Relaxed structures from a DFT study of these cases:
- an N vacancy with added OH near the interface of Si3N4 on the polar faces of GaN
- an N vacancy near the interface of Si3N4 on the polar faces of GaN

They can include metastable forms and reference structures, such as a clean host or a free molecule. Learned potentials proposed many of the starting structures, and made any amorphous part.

A periodic cell (Ga75H22N145OSi50, charge +1, net moment 1 μB), relaxed in r2SCAN:
293
Lattice="11.4786 0 0 -0.4415 11.4701 0 -0.2932 -0.2245 23.9293" pbc="T T T"
H 7.251 10.311 0.027
N 10.157 1.234 0.451
N 0.03 6.633 0.545
N 9.18 4.407 0.69
N 1.684 0.438 0.846
N 6.991 1.971 0.8
N 3.837 2.718 0.841
N 0.759 3.57 0.841
N 6.129 4.985 0.764
N 2.166 8.863 0.835
N 10.538 9.641 0.788
N 4.302 11.096 0.785
N 3.055 5.782 0.867
N 8.303 7.361 0.931
N 5.264 8.085 0.897
N 7.417 10.41 1.017
Ga 8.735 2.503 1.255
Ga 10.133 7.846 1.35
Ga 9.232 10.977 1.323
Ga 0.401 1.684 1.363
Ga 5.691 3.177 1.409
Ga 10.948 4.88 1.421
Ga 4.751 6.268 1.413
Ga 1.782 7.036 1.364
Ga 0.84 10.189 1.39
Ga 6.528 0.279 1.45
Ga 3.371 0.906 1.458
Ga 2.582 4.091 1.465
Ga 7.843 5.566 1.46
Ga 3.916 9.343 1.496
Ga 6.998 8.621 1.562
N 0.356 1.75 3.342
N 8.797 2.513 3.274
N 10.967 4.842 3.343
N 10.106 7.857 3.315
N 9.221 10.946 3.305
N 6.534 0.205 3.406
N 3.474 0.956 3.409
N 5.656 3.269 3.371
N 2.571 4.011 3.409
N 7.875 5.559 3.383
N 4.816 6.327 3.386
N 1.693 7.1 3.353
N 3.91 9.373 3.416
N 0.815 10.132 3.367
N 7.003 8.622 3.469
Ga 1.682 0.46 3.987
Ga 10.092 1.246 3.993
Ga 7.013 2.005 3.959
Ga 3.902 2.743 4.025
Ga 0.804 3.519 3.996
Ga 9.21 4.276 3.981
Ga 6.102 5.039 4.019
Ga 3.025 5.818 3.977
Ga -0.051 6.613 4.014
Ga 8.352 7.344 4.016
Ga 2.122 8.872 4.021
Ga 10.531 9.656 3.978
Ga 7.457 10.437 4.008
Ga 5.23 8.093 4.057
Ga 4.345 11.167 4.056
N 7.011 1.999 5.935
N 9.215 4.285 5.937
N 3.025 5.821 5.947
N 10.531 9.66 5.946
N 1.69 0.47 5.965
N 10.096 1.236 5.962
N 3.906 2.754 5.978
N 0.812 3.524 5.957
N 6.117 5.045 5.965
N -0.064 6.598 5.966
N 8.345 7.356 5.964
N 5.23 8.109 5.996
N 2.132 8.889 5.975
N 7.458 10.427 5.966
N 4.345 11.172 6.003
Ga 6.562 0.222 6.597
Ga 3.449 0.979 6.618
Ga 0.383 1.744 6.62
Ga 8.766 2.503 6.587
Ga 5.677 3.255 6.588
Ga 2.584 4.038 6.587
Ga 10.979 4.803 6.58
Ga 7.885 5.564 6.561
Ga 4.787 6.313 6.595
Ga 1.716 7.099 6.59
Ga 10.104 7.89 6.598
Ga 7.006 8.638 6.575
Ga 3.897 9.384 6.61
Ga 0.812 10.166 6.619
Ga 9.219 10.927 6.611
N 8.767 2.508 8.548
N 5.674 3.25 8.545
N 2.592 4.039 8.548
N 10.991 4.811 8.538
N 7.883 5.579 8.507
N 4.795 6.306 8.547
N 1.721 7.106 8.541
N 7.002 8.642 8.528
N 6.552 0.209 8.564
N 3.449 0.983 8.579
N 0.396 1.747 8.602
N 10.11 7.917 8.563
N 3.895 9.373 8.555
N 0.82 10.168 8.603
N 9.221 10.929 8.583
Ga 9.208 4.311 9.123
Ga 6.129 5.03 9.15
Ga -0.046 6.612 9.123
Ga 8.331 7.366 9.111
Ga 5.236 8.099 9.136
Ga 10.1 1.247 9.206
Ga 6.998 1.992 9.188
Ga 3.904 2.767 9.209
Ga 0.845 3.542 9.207
Ga 3.022 5.817 9.191
Ga 2.139 8.878 9.221
Ga 7.447 10.415 9.185
Ga 4.322 11.158 9.171
Ga 1.714 0.465 9.286
Ga 10.55 9.698 9.269
N 9.203 4.351 11.056
N 6.146 5 11.107
N 3.016 5.828 11.143
N -0.057 6.653 11.068
N 8.348 7.386 11.053
N 5.253 8.065 11.078
N 4.28 11.112 11.111
N 10.091 1.262 11.164
N 7 1.973 11.161
N 3.902 2.777 11.17
N 0.851 3.597 11.196
N 2.15 8.852 11.186
N 7.437 10.409 11.16
N 1.728 0.452 11.286
N 10.554 9.739 11.346
Ga 10.964 4.879 11.634
Ga 10.097 7.91 11.622
Ga 6.479 0.169 11.717
Ga 8.778 2.57 11.7
Ga 7.87 5.621 11.702
Ga 4.806 6.27 11.703
Ga 6.996 8.61 11.697
Ga 3.939 9.303 11.749
Ga 5.674 3.232 11.778
Ga 1.69 7.071 11.804
Ga 3.506 0.989 11.857
Ga 0.392 1.803 11.856
Ga 2.618 4.078 11.917
Ga 9.127 11.023 11.873
Ga 0.945 10.128 12.022
H 0.099 0.498 13.398
H -0.546 11.219 13.445
N 6.074 -0.025 13.541
H 3.842 1.163 13.459
N 8.945 2.948 13.556
N 10.794 5.21 13.581
N 8.114 5.784 13.627
N 5.022 6.106 13.6
O 9.987 7.733 13.643
N 6.993 8.279 13.589
N 1.381 7.152 13.732
N 4.063 8.684 13.746
N 2.943 4.293 13.793
N 5.564 3.146 13.852
N 8.983 -0.008 13.953
H -0.016 4.53 13.998
N 1.573 9.811 13.981
H 6.533 3.373 14.102
Si 9.155 4.559 14.088
H 4.267 9.624 14.124
Si 8.348 7.389 14.176
Si 5.489 7.613 14.199
Si -0.176 6.776 14.293
H 0.443 2.642 14.419
Si 4.551 4.652 14.351
Si 5.522 1.314 14.545
Si 2.394 8.346 14.496
H 9.263 10.963 14.515
Si 6.919 11.187 14.626
Si 8.796 1.713 14.724
N 0.534 3.388 15.115
N 7.205 1.384 15.263
Si 2.165 3.891 15.252
Si 0.888 10.582 15.278
N 1.483 0.798 15.504
N 9.206 4.322 15.75
N 10.66 10.6 15.717
N 3.35 2.719 15.831
N 8.492 7.89 15.834
N 4.621 0.43 15.9
N 10.078 1.815 15.907
N 5.705 7.64 15.907
N 6.569 10.172 15.925
N -0.4 6.79 16.009
N 4.694 4.819 16.081
Si 10.61 3.435 16.169
N 2.807 8.027 16.171
Si -0.135 0.773 16.303
Si 2.992 1.161 16.281
H 9.051 5.1 16.378
N 1.935 5.243 16.38
Si 7.036 8.599 16.444
Si 9.804 7.59 16.916
Si 4.38 7.909 16.906
N 1.301 10.025 16.916
Si 5.252 10.857 16.926
Si 4.52 3.324 16.974
H 6.399 2.043 17.054
Si 3.432 5.38 17.196
Si 0.494 5.73 17.163
Si -0.35 10.182 17.337
N 4.251 9.555 17.538
N 11.071 4.19 17.605
Si 2.517 9.151 17.622
N 5.673 2.34 17.712
H 6.807 6.033 17.831
N 2.572 1.344 17.926
N -0.15 0.303 18.023
N 10.309 8.899 17.963
N 9.39 6.421 18.079
N 4.055 6.681 18.098
N 6.844 0.109 18.172
N 3.474 3.987 18.185
N 7.097 8.757 18.152
H 2.047 0.596 18.354
N 0.599 6.733 18.583
H 8.714 2.125 18.705
Si 7.918 5.976 18.794
Si 2.659 2.719 18.938
Si 7.365 10.354 18.887
N 9.638 2.19 19.123
Si 10.055 3.868 19.055
Si 5.898 1.264 19.152
N 8.35 4.411 19.331
N 2.1 8.834 19.345
Si 10.355 0.672 19.44
Si 10.56 6.498 19.374
N 8.972 10.659 19.513
Si 6.498 8.113 19.722
Si 10.1 9.283 19.668
Si 4.273 6.26 19.826
N 4.966 -0.08 19.95
Si 1.6 7.252 19.948
N 1.289 3.013 19.969
N 3.811 2.287 20.112
N 10.924 4.962 20.07
N 5.422 4.887 20.159
N 7.493 6.846 20.245
N 2.559 5.843 20.269
N 9.891 7.751 20.322
N 4.889 7.91 20.268
N 6.632 9.742 20.318
N 6.396 2.461 20.365
Si 7.111 4.024 20.438
N 2.135 0.307 20.511
Si 1.119 4.639 20.618
N -0.035 9.876 20.612
Si 1.713 10.052 20.596
Si 3.769 0.729 20.798
Si 4.891 3.356 20.755
Si 4.774 9.725 20.808
N 10.983 0.923 21.147
Si 1.124 1.586 21.064
H -0.392 10.692 21.129
Si 8.687 7.355 21.478
H 0.162 8.222 21.523
N 0.699 7.355 21.56
N 3.132 9.866 21.684
Si 7.254 10.084 21.921
N 8.359 0.275 22.153
N 7.359 4.293 22.174
N 0.767 4.821 22.324
N 8.199 8.734 22.319
N 4.512 3.63 22.412
N 9.543 6.015 22.366
N 5.524 10.137 22.407
H 7.557 0.813 22.506
N 4.074 0.933 22.473
Si 9.797 1.251 22.512
N 1.671 2.294 22.542
N 10.116 3.026 22.524
H 5.49 6.115 22.558
Si -0.168 6.23 22.655
Si 8.964 4.387 22.842
Si 5.782 4.719 22.944
Si 0.375 3.345 23.049
Si 4.048 10.823 22.965
Si 3.425 2.401 23.05
H 1.932 8.64 23.742
H 10.176 9.403 23.696
H 7.954 7.292 23.85
H 5.011 7.918 23.807

A periodic cell (Ga75H22N145OSi50, charge +1, net moment 1 μB), relaxed in r2SCAN:
293
Lattice="11.4786 0 0 -0.4415 11.4701 0 -0.2932 -0.2245 23.9293" pbc="T T T"
H 7.269 10.279 0.026
N 10.159 1.226 0.447
N 0.029 6.625 0.551
N 9.18 4.399 0.691
N 1.687 0.424 0.844
N 6.994 1.958 0.799
N 3.838 2.708 0.846
N 0.76 3.561 0.844
N 6.131 4.973 0.772
N 2.171 8.848 0.832
N 10.541 9.628 0.788
N 4.301 11.086 0.784
N 3.06 5.766 0.866
N 8.306 7.347 0.935
N 5.269 8.07 0.897
N 7.422 10.395 1.016
Ga 8.738 2.491 1.256
Ga 9.237 10.964 1.322
Ga 6.532 0.264 1.445
Ga 0.404 1.671 1.359
Ga 5.693 3.162 1.412
Ga 10.947 4.867 1.425
Ga 4.753 6.254 1.418
Ga 1.787 7.02 1.362
Ga 10.136 7.833 1.355
Ga 0.845 10.174 1.386
Ga 3.374 0.894 1.458
Ga 2.583 4.078 1.47
Ga 7.845 5.553 1.467
Ga 3.922 9.33 1.49
Ga 7.001 8.606 1.564
N 0.359 1.727 3.338
N 8.802 2.489 3.275
N 10.971 4.816 3.345
N 1.701 7.074 3.349
N 10.113 7.832 3.318
N 9.228 10.924 3.304
N 6.542 0.183 3.402
N 3.482 0.935 3.407
N 5.66 3.247 3.373
N 2.575 3.988 3.412
N 7.881 5.535 3.387
N 4.822 6.304 3.389
N 3.921 9.351 3.41
N 0.823 10.109 3.364
N 7.011 8.601 3.469
Ga 1.689 0.439 3.981
Ga 10.098 1.222 3.995
Ga 7.018 1.982 3.96
Ga 3.907 2.72 4.028
Ga 0.808 3.491 3.997
Ga 9.215 4.251 3.985
Ga 6.108 5.015 4.022
Ga 3.032 5.791 3.981
Ga -0.042 6.584 4.011
Ga 8.357 7.32 4.016
Ga 2.134 8.845 4.011
Ga 10.539 9.632 3.977
Ga 7.465 10.415 4.009
Ga 5.239 8.07 4.058
Ga 4.353 11.144 4.053
N 7.016 1.97 5.935
N 9.223 4.252 5.94
N 3.037 5.782 5.949
N 10.544 9.623 5.945
N 1.7 0.443 5.955
N 10.101 1.2 5.965
N 3.913 2.725 5.981
N 0.819 3.481 5.957
N 6.126 5.014 5.967
N -0.047 6.551 5.96
N 8.352 7.324 5.961
N 5.246 8.078 5.996
N 2.154 8.849 5.96
N 7.469 10.399 5.968
N 4.356 11.143 6
Ga 6.571 0.193 6.599
Ga 3.457 0.948 6.616
Ga 0.387 1.704 6.627
Ga 8.771 2.47 6.59
Ga 5.683 3.226 6.59
Ga 2.585 4.001 6.595
Ga 10.991 4.757 6.584
Ga 7.894 5.532 6.562
Ga 4.797 6.282 6.595
Ga 1.73 7.063 6.582
Ga 10.12 7.84 6.578
Ga 7.021 8.612 6.578
Ga 3.915 9.354 6.604
Ga 0.841 10.131 6.589
Ga 9.231 10.889 6.617
N 8.766 2.47 8.549
N 5.674 3.222 8.548
N 11.006 4.741 8.543
N 7.894 5.545 8.51
N 4.805 6.273 8.547
N 1.741 7.059 8.532
N 10.137 7.837 8.533
N 7.026 8.619 8.534
N 3.927 9.339 8.547
N 6.562 0.181 8.566
N 3.456 0.947 8.578
N 0.39 1.687 8.611
N 2.583 3.993 8.56
N 0.876 10.121 8.552
N 9.248 10.866 8.599
Ga 9.216 4.273 9.125
Ga -0.017 6.537 9.111
Ga 8.352 7.335 9.101
Ga 5.262 8.064 9.133
Ga 10.085 1.196 9.223
Ga 6.996 1.966 9.192
Ga 3.905 2.729 9.21
Ga 0.847 3.468 9.241
Ga 6.138 5 9.151
Ga 3.035 5.77 9.191
Ga 2.177 8.828 9.205
Ga 10.616 9.611 9.18
Ga 7.461 10.397 9.21
Ga 4.331 11.126 9.171
Ga 1.72 0.41 9.273
N 8.376 7.379 11.048
N 9.201 4.351 11.062
N 6.154 4.981 11.111
N 3.035 5.761 11.143
N 0.004 6.511 11.054
N 5.302 8.025 11.074
N 10.905 9.419 11.148
N 4.245 11.086 11.118
N 10.017 1.277 11.164
N 6.974 1.969 11.168
N 3.893 2.739 11.17
N 0.842 3.458 11.25
N 2.253 8.763 11.165
N 7.357 10.434 11.179
N 1.709 0.384 11.272
Ga 10.156 7.744 11.598
H 10.241 10.057 11.644
Ga 6.406 0.186 11.738
Ga 8.736 2.603 11.717
Ga 10.985 4.776 11.655
Ga 7.869 5.62 11.705
Ga 4.815 6.245 11.703
Ga 7.028 8.613 11.702
Ga 3.999 9.258 11.739
Ga 5.652 3.224 11.778
Ga 1.723 7.01 11.8
Ga 3.471 0.964 11.862
Ga 0.329 1.652 11.876
Ga 2.606 4.022 11.926
Ga 1.096 10.046 12.002
Ga 8.872 11.211 12.126
H 0.191 1.501 13.415
H 3.754 1.159 13.463
N 6.047 0.061 13.579
N 8.883 2.984 13.582
N 10.791 5.201 13.593
N 8.111 5.813 13.628
N 5.012 6.118 13.605
O 10.003 7.73 13.623
N 6.99 8.293 13.591
N 1.386 7.156 13.726
N 4.07 8.695 13.746
N 5.528 3.172 13.849
N 2.922 4.298 13.802
H -0.03 4.525 14.036
N 1.572 9.821 13.965
N 8.907 0.121 14.085
H 6.501 3.393 14.09
Si 9.14 4.588 14.102
H 4.269 9.637 14.123
Si 8.354 7.419 14.169
Si 5.491 7.623 14.202
Si -0.17 6.775 14.292
Si 4.53 4.671 14.356
H 0.419 2.652 14.464
Si 2.396 8.353 14.491
Si 5.467 1.379 14.589
H 9.231 11.067 14.562
Si 6.856 11.278 14.704
Si 8.729 1.806 14.812
N 0.525 3.405 15.151
Si 0.87 10.61 15.246
N 7.128 1.47 15.348
Si 2.156 3.905 15.269
N 1.476 0.816 15.512
N 10.64 10.641 15.673
N 3.349 2.728 15.843
N 9.194 4.35 15.766
N 8.49 7.923 15.827
N 4.585 0.442 15.93
N 5.699 7.659 15.911
N 6.53 10.199 15.944
N 10.049 1.863 15.956
N -0.406 6.803 16.007
N 4.68 4.833 16.087
Si 10.602 3.47 16.198
N 2.802 8.039 16.165
Si -0.151 0.806 16.288
Si 2.971 1.175 16.304
H 9.023 5.122 16.398
N 1.928 5.263 16.388
Si 7.027 8.625 16.443
Si 9.795 7.604 16.912
Si 4.371 7.926 16.912
N 1.272 10.023 16.882
Si 4.51 3.342 16.991
Si 5.218 10.872 16.954
H 6.375 2.057 17.066
Si 3.423 5.398 17.204
Si 0.488 5.752 17.171
Si -0.377 10.202 17.301
N 11.065 4.223 17.627
Si 2.489 9.162 17.61
N 4.224 9.566 17.552
N 5.656 2.357 17.733
H 6.797 6.044 17.835
N 2.536 1.369 17.94
N 10.292 8.922 17.947
N -0.168 0.315 18.004
N 9.378 6.44 18.079
N 4.047 6.697 18.102
N 6.829 0.124 18.183
N 3.459 4.006 18.195
N 7.089 8.774 18.151
H 1.983 0.635 18.357
N 0.588 6.757 18.587
H 8.724 2.145 18.686
Si 7.909 5.99 18.798
Si 7.356 10.37 18.889
Si 2.645 2.739 18.952
N 9.636 2.209 19.131
Si 10.05 3.888 19.073
Si 5.89 1.28 19.164
N 8.344 4.428 19.338
N 2.083 8.851 19.338
Si 10.349 0.686 19.434
Si 10.549 6.516 19.376
N 8.964 10.676 19.509
Si 6.491 8.127 19.723
Si 10.094 9.301 19.657
Si 4.264 6.276 19.832
N 4.956 -0.066 19.953
N 1.275 3.032 19.979
Si 1.588 7.271 19.953
N 3.798 2.303 20.122
N 10.915 4.987 20.084
N 5.412 4.901 20.166
N 7.486 6.86 20.247
N 2.549 5.862 20.274
N 9.88 7.772 20.317
N 4.882 7.923 20.269
N 6.625 9.754 20.319
N 6.388 2.475 20.375
Si 7.104 4.038 20.445
N 2.125 0.321 20.514
Si 1.111 4.657 20.628
N -0.044 9.89 20.607
Si 1.702 10.066 20.593
Si 3.759 0.742 20.802
Si 4.882 3.369 20.764
Si 4.764 9.736 20.808
N 10.976 0.932 21.144
Si 1.116 1.597 21.068
H -0.403 10.703 21.126
Si 8.68 7.371 21.479
H 0.147 8.233 21.529
N 0.687 7.368 21.566
N 3.122 9.874 21.68
Si 7.245 10.097 21.922
N 8.35 0.286 22.152
N 7.356 4.302 22.179
N 0.762 4.83 22.332
N 8.191 8.748 22.322
N 4.508 3.636 22.421
N 9.535 6.028 22.37
N 5.516 10.145 22.405
H 7.551 0.825 22.51
N 4.067 0.937 22.476
Si 9.792 1.256 22.51
N 1.668 2.3 22.547
N 10.114 3.032 22.525
H 5.488 6.116 22.573
Si -0.175 6.237 22.661
Si 8.962 4.393 22.845
Si 5.78 4.719 22.954
Si 4.04 10.825 22.964
Si 3.422 2.403 23.055
Si 0.373 3.351 23.053
H 1.935 8.624 23.739
H 10.176 9.388 23.696
H 5.016 7.898 23.806
H 7.958 7.269 23.854

A periodic cell (Ga75H22N145OSi50, charge +2), relaxed in r2SCAN:
293
Lattice="11.4786 0 0 -0.4415 11.4701 0 -0.2932 -0.2245 23.9293" pbc="T T T"
H 7.253 10.287 0.026
N 10.162 1.233 0.445
N 0.033 6.632 0.545
N 9.184 4.406 0.688
N 1.688 0.433 0.838
N 6.995 1.965 0.797
N 3.841 2.716 0.843
N 0.763 3.568 0.838
N 6.133 4.981 0.77
N 2.169 8.857 0.834
N 10.541 9.635 0.787
N 4.303 11.094 0.784
N 3.058 5.776 0.869
N 8.306 7.354 0.933
N 5.267 8.078 0.899
N 7.42 10.401 1.015
Ga 8.738 2.499 1.253
Ga 9.235 10.97 1.319
Ga 6.533 0.272 1.447
Ga 0.406 1.679 1.359
Ga 5.694 3.17 1.412
Ga 10.952 4.874 1.423
Ga 4.752 6.263 1.418
Ga 1.786 7.03 1.368
Ga 10.136 7.841 1.352
Ga 0.844 10.184 1.386
Ga 3.372 0.902 1.457
Ga 2.584 4.086 1.469
Ga 7.847 5.56 1.466
Ga 3.919 9.338 1.493
Ga 7 8.612 1.565
N 0.358 1.737 3.338
N 8.799 2.5 3.271
N 10.97 4.828 3.345
N 10.108 7.842 3.317
N 9.223 10.933 3.301
N 6.536 0.192 3.403
N 3.474 0.944 3.408
N 5.656 3.255 3.373
N 2.571 3.997 3.413
N 7.878 5.544 3.388
N 4.816 6.312 3.391
N 1.693 7.086 3.357
N 3.911 9.36 3.414
N 0.817 10.121 3.364
N 7.005 8.606 3.472
Ga 1.683 0.447 3.985
Ga 10.095 1.232 3.987
Ga 7.016 1.992 3.954
Ga 3.903 2.729 4.025
Ga 0.804 3.503 3.997
Ga 9.214 4.26 3.981
Ga 6.104 5.024 4.017
Ga 3.025 5.802 3.978
Ga -0.05 6.596 4.016
Ga 8.355 7.329 4.017
Ga 2.123 8.859 4.018
Ga 10.534 9.642 3.972
Ga 7.459 10.423 4.003
Ga 4.345 11.154 4.05
Ga 5.229 8.079 4.055
N 7.013 1.98 5.932
N 9.22 4.262 5.94
N 10.533 9.637 5.941
N 1.689 0.45 5.966
N 10.097 1.214 5.957
N 3.904 2.733 5.983
N 0.81 3.498 5.961
N 6.119 5.023 5.966
N 3.022 5.795 5.951
N -0.063 6.571 5.973
N 8.349 7.332 5.968
N 5.227 8.088 5.997
N 2.131 8.868 5.976
N 7.457 10.405 5.963
N 4.343 11.153 5.999
Ga 6.559 0.202 6.582
Ga 3.447 0.956 6.616
Ga 0.38 1.719 6.622
Ga 8.769 2.478 6.582
Ga 5.676 3.232 6.581
Ga 2.578 4.012 6.59
Ga 10.982 4.775 6.587
Ga 7.889 5.537 6.554
Ga 4.785 6.288 6.584
Ga 1.717 7.077 6.584
Ga 10.11 7.869 6.593
Ga 7.006 8.615 6.563
Ga 3.895 9.367 6.602
Ga 0.812 10.146 6.613
Ga 9.22 10.904 6.598
N 8.768 2.477 8.546
N 5.668 3.224 8.543
N 7.888 5.542 8.509
N 4.788 6.271 8.542
N 1.722 7.078 8.54
N 7 8.606 8.524
N 6.546 0.187 8.55
N 3.449 0.952 8.587
N 0.388 1.708 8.611
N 2.578 4.004 8.56
N 10.995 4.772 8.556
N 10.119 7.889 8.568
N 3.893 9.352 8.556
N 0.821 10.142 8.601
N 9.22 10.896 8.566
Ga 9.21 4.271 9.125
Ga 6.128 5.001 9.133
Ga -0.041 6.577 9.117
Ga 8.34 7.33 9.079
Ga 5.225 8.066 9.103
Ga 10.087 1.204 9.212
Ga 6.999 1.967 9.173
Ga 3.9 2.737 9.201
Ga 0.839 3.49 9.231
Ga 3.016 5.783 9.181
Ga 2.135 8.851 9.209
Ga 7.444 10.396 9.151
Ga 4.329 11.135 9.171
Ga 1.712 0.435 9.285
Ga 10.55 9.68 9.265
N 8.361 7.343 11.041
N 6.996 1.949 11.143
N 9.205 4.306 11.074
N 6.145 4.973 11.102
N 3.008 5.785 11.141
N -0.048 6.604 11.074
N 5.239 8.021 11.061
N 7.419 10.37 11.11
N 4.295 11.085 11.132
N 10.061 1.187 11.161
N 3.897 2.745 11.173
N 0.833 3.502 11.246
N 2.151 8.821 11.18
N 1.731 0.419 11.297
N 10.563 9.709 11.342
Ga 6.994 8.573 11.549
Ga 10.975 4.826 11.618
Ga 10.116 7.883 11.588
Ga 6.503 0.148 11.716
Ga 8.772 2.5 11.715
Ga 7.871 5.583 11.668
Ga 4.797 6.231 11.679
Ga 3.936 9.275 11.72
Ga 3.512 0.958 11.84
Ga 5.673 3.2 11.753
Ga 1.698 7.043 11.797
Ga 0.338 1.685 11.87
Ga 2.605 4.035 11.914
Ga 9.099 10.94 11.937
Ga 0.941 10.097 12.011
H 0.197 1.547 13.411
H 3.938 1.162 13.472
N 8.895 2.993 13.54
N 6.997 8.257 13.547
N 6.219 0.074 13.564
N 10.802 5.216 13.605
N 8.11 5.822 13.641
N 5.05 6.092 13.585
O 10.016 7.734 13.638
N 1.401 7.152 13.734
N 4.071 8.687 13.738
N 5.563 3.154 13.835
N 2.95 4.305 13.787
N 8.543 10.96 13.81
H 7.091 9.23 13.852
H 6.539 3.388 14.036
H -0.011 4.527 14.017
Si 9.177 4.598 14.006
N 1.575 9.819 13.966
H 4.28 9.62 14.13
Si 8.424 7.391 14.193
Si 5.427 7.581 14.221
Si 4.56 4.639 14.343
Si -0.149 6.79 14.297
H 0.457 2.648 14.442
H 9.312 10.713 14.448
Si 5.491 1.323 14.513
Si 2.393 8.36 14.497
Si 7.544 -0.128 14.636
Si 8.666 2.333 15.105
N 0.56 3.419 15.116
N 7.251 1.482 15.347
Si 2.191 3.922 15.257
Si 0.904 10.602 15.264
N 1.492 0.814 15.5
N 9.101 4.085 15.695
N 10.685 10.598 15.698
N 3.361 2.737 15.827
N 8.5 7.938 15.82
N 4.632 0.45 15.884
N 5.726 7.691 15.896
N 6.616 10.239 15.885
N 10.103 1.847 15.96
N -0.413 6.791 16.001
N 4.707 4.834 16.072
Si 10.714 3.423 16.21
N 2.827 8.042 16.164
Si -0.14 0.758 16.278
Si 2.995 1.18 16.28
H 8.68 4.681 16.404
N 1.948 5.273 16.382
Si 7.054 8.669 16.448
Si 9.804 7.609 16.92
Si 4.396 7.937 16.911
N 1.324 10.039 16.902
Si 5.28 10.886 16.899
Si 4.524 3.34 16.976
H 6.384 2.032 17.057
Si 3.45 5.404 17.199
Si 0.511 5.776 17.165
Si -0.326 10.19 17.328
N 4.273 9.583 17.52
N 11.057 4.261 17.598
Si 2.538 9.179 17.624
N 5.67 2.354 17.713
H 6.82 6.045 17.825
N 2.575 1.368 17.921
N -0.139 0.312 18.006
N 10.318 8.916 17.954
N 9.39 6.441 18.076
N 4.084 6.701 18.092
N 7.108 8.787 18.147
N 6.847 0.132 18.167
N 3.481 4.008 18.18
H 2.045 0.624 18.349
N 0.606 6.768 18.579
Si 7.924 6.001 18.801
H 8.667 2.163 18.929
Si 2.67 2.737 18.94
Si 7.372 10.384 18.889
N 9.665 2.218 19.105
Si 10.057 3.896 19.072
Si 5.893 1.279 19.156
N 8.354 4.43 19.328
N 2.117 8.856 19.339
Si 10.374 0.688 19.428
Si 10.567 6.527 19.374
N 8.981 10.684 19.503
Si 6.506 8.138 19.725
Si 10.106 9.306 19.664
Si 4.286 6.281 19.831
N 4.971 -0.068 19.947
N 1.296 3.034 19.962
Si 1.61 7.277 19.952
N 3.829 2.298 20.103
N 10.937 4.992 20.065
N 5.429 4.902 20.157
N 7.497 6.867 20.244
N 2.569 5.866 20.26
N 9.89 7.775 20.317
N 4.897 7.931 20.263
N 6.641 9.765 20.316
N 6.41 2.479 20.359
Si 7.111 4.049 20.444
N 2.142 0.326 20.502
Si 1.131 4.658 20.621
N -0.025 9.893 20.6
Si 1.722 10.072 20.593
Si 3.775 0.741 20.8
Si 4.899 3.369 20.759
Si 4.778 9.744 20.81
N 10.993 0.932 21.141
Si 1.13 1.6 21.062
H -0.382 10.708 21.12
Si 8.693 7.374 21.483
H 0.166 8.237 21.521
N 0.702 7.369 21.554
N 3.137 9.882 21.679
Si 7.258 10.104 21.923
N 8.362 0.294 22.144
N 7.364 4.31 22.174
N 0.774 4.834 22.322
N 8.203 8.753 22.317
N 4.517 3.64 22.412
N 9.548 6.028 22.36
N 5.528 10.153 22.403
H 7.565 0.831 22.508
N 4.08 0.944 22.472
Si 9.804 1.259 22.513
N 1.68 2.308 22.536
N 10.123 3.036 22.517
H 5.493 6.121 22.566
Si -0.162 6.241 22.658
Si 8.97 4.396 22.844
Si 0.382 3.355 23.048
Si 5.786 4.726 22.953
Si 4.051 10.833 22.968
Si 3.43 2.409 23.054
H 1.934 8.631 23.742
H 10.179 9.396 23.695
H 5.014 7.906 23.809
H 7.955 7.278 23.852
